Mg2B2O5 (P-1), (01-1) surface, ending in O over Mg, from the bulk band edges; DFT-HSE06; ionization potential (IP): 7.90 eV
(100) Ge₃N₄ surface (I-43d), terminated by half a plane of N over Ge, from the bulk band edges; DFT-HSE06; ionization potential (IP): 6.74 eV
(001) Cu₉O₂(PO₄)₄(OH)₂ surface (P-1), terminated by O (out of CuO) over CuO, P (out of OP), half a plane of O, half a plane of O, O (out of OP), H, Cu, Cu (out of CuO) and O, from the bulk band edges; DFT-r2SCAN; ionization potential (IP): 6.77 eV
(110) AgPF₆ surface (Fm-3m), terminated by 2 F over AgPF₂, from the bulk band edges; DFT-r2SCAN; ionization potential (IP): 7.73 eV
(100) Ag₂HgSiSe₂S₂ surface (C2), terminated by half a plane of Ag over Se, from the bulk band edges; DFT-r2SCAN; ionization potential (IP): 5.11 eV
(100) α-CaZn₂(PO₄)₂ surface, terminated by 3 O over ZnO, from the bulk band edges; DFT-HSE06; ionization potential (IP): 8.88 eV
(010) CsP₇ surface (Pbcm), terminated by P over 2 P, from the bulk band edges; DFT-HSE06; ionization potential (IP): 5.05 eV
(0001) NZP-type CdZr₄(PO₄)₆ surface, terminated by Zr over 3 O, from the bulk band edges; DFT-r2SCAN; ionization potential (IP): 7.65 eV
(10-1) CaP₇ surface (P2₁/c), terminated by Ca over 2 P, from the bulk band edges; DFT-r2SCAN; ionization potential (IP): 4.39 eV
(110) CuNbF₆ surface (Fm-3m), terminated by 2 F over CuNbF₂, from the bulk band edges; DFT-r2SCAN; ionization potential (IP): 5.11 eV
(10-1) Ca₄GaNbO₈ surface (P2₁/c), terminated by Ca over O, from the bulk band edges; DFT-HSE06; ionization potential (IP): 5.79 eV
(001) CaGe(PO₄)₂ surface (C2/m), terminated by half a plane of Ca over O, from the bulk band edges; DFT-r2SCAN; ionization potential (IP): 5.24 eV
(101) Sr₂ZnO₃ surface (Pnma), terminated by Zn over O, from the bulk band edges; DFT-HSE06; ionization potential (IP): 5.70 eV
(110) AgAlTeSe surface (Cc), terminated by Se over Al, from the bulk band edges; r²SCAN+rVV10; ionization potential (IP): 5.69 eV
(011) Pd₃(AsO₄)₂ surface (P-1), terminated by Pd over 2 O, from the bulk band edges; DFT-HSE06; ionization potential (IP): 7.57 eV
(102) NbVO₅ surface (P4/nmm), terminated by O (out of VO₃) over O, half a plane of O, Nb, VO₃, O, VO₂ (out of VO₃) and Nb, from the bulk band edges; DFT-HSE06; ionization potential (IP): 9.60 eV